Computed values

[DFT-r2SCAN] tetragonal Ti4CuZn5 (space group P4/mmm): net moment = 0.01 μB/atom
[DFT-r2SCAN] Cd2Si(P2O7)2 (space group C2/c): energy above hull = 4 meV/atom, cohesive energy = 5.17 eV/atom, density = 3.65 g/cm³
[DFT-r2SCAN] tetragonal SrAu2Zn9 (space group I41/amd): states at the Fermi level = 0.31 per eV per atom
[DFT-r2SCAN] LaNi5Zn7 (space group Imm2): electrons per atom (filled shells, La 5d) = 3.0, band centre from the Fermi level (filled shells, La 5d) = -2.88 eV, electrons per atom (filled shells, La 4f) = 0.2, band centre from the Fermi level (filled shells, La 4f) = -1.97 eV, electrons per atom (filled shells, Ni 3d) = 9.0, band centre from the Fermi level (filled shells, Ni 3d) = -1.83 eV
[DFT-HSE06] triclinic C22H28Br2N4O2PtS2 (space group P-1): calculated band gap = 3.24 eV
[DFT-HSE06] tetragonal MgZrWO6 (space group P42nm): calculated band gap = 3.86 eV
[DFT-r2SCAN] LaScIr2Al (space group I-4m2): energy of formation = -0.94 eV/atom
[DFT-r2SCAN] Sc5Si2Se2 (space group Cmce): states at the Fermi level per eV per atom of its element (Sc 3d) = 0.89, states at the Fermi level per eV per atom of its element (Si 3p) = 0.083, states at the Fermi level per eV per atom of its element (Se 4p) = 0.036
[DFT-HSE06] rhombohedral Tl3(B12H12)Cl (space group R-3m): calculated least direct gap = 5.03 eV, calculated band gap with spin-orbit coupling = 4.54 eV, calculated least direct gap with spin-orbit coupling = 4.54 eV
[DFT-r2SCAN] Mg2Zr3Pd3 (space group P63/mcm): quadrupole coupling size (Zr) = 12.7 MHz, highest NQR line (Zr) = 3.51 MHz, field gradient Vzz (Pd) = -3.98 ×10²¹ V/m², field gradient's asymmetry (Pd) = 0.07, quadrupole coupling size (Pd) = 63.5 MHz, highest NQR line (Pd) = 19.0 MHz
[DFT-r2SCAN] monoclinic MgMnPa2O8 (space group C2): mean electron mass = 4.60 m_e
[r2SCAN+rVV10] monoclinic BaYAlTe4 (space group P21/m): energy of formation = -1.36 eV/atom
[DFT-r2SCAN] rhombohedral AgReF6 (space group R-3): bulk over shear modulus = 2.90, longitudinal sound speed = 1.99 km/s, transverse sound speed = 0.97 km/s, mean sound speed = 1.09 km/s, Debye temperature = 130 K, minimum lattice thermal conductivity = 0.35 W/(m K)
[r2SCAN shifted to the HSE06 gap] half-Heusler LuNiSb: refractive index at long wavelengths = 3.99, electronic permittivity = 15.9, refractive index at 589 nm = 4.85, onset of direct absorption at 1 per μm = 1.49 eV, calculated onset above band gap = 1.14 eV, onset of direct absorption at 10 per μm = 1.54 eV
[DFT-r2SCAN] Ta4ZnGaC2 (space group P-6m2): energy of formation = -0.51 eV/atom
[DFT-r2SCAN] orthorhombic Ba2BiScO5 (space group Cmc21): volume = 17.0 Å³/atom